{"compound": "InGaZnO4 in the R3m structure with 11.1% Mn occupancy of the Zn positions (dopant density 1.4×10²¹ cm⁻³)", "system": "Ga and Zn in separate layers, periodic neutral dopants, undoped r2SCAN lattice, site symmetry m", "method": "r2SCAN meta-GGA", "remark": "not checked against measurements; the cell's shape limits the site symmetry", "mean nearest-neighbour distance of manganese [Å]": 2.050, "smallest first-neighbour distance around manganese [Å]": 2.021, "largest distance from Mn to a nearest neighbor [Å]": 2.059, "off-site displacement of the manganese atom [Å]": 0.03, "mean undoped-host bond length at the substitution site [Å]": 1.987}